Simulation summary

Crystal; Symmetry; Method; K0 [GPa]; experimental value
MnFe2; P-3m1; MEAM (force field); 155; -
bcc Ba; -; PBEsol; 9; bulk modulus 9.6 GPa (bcc)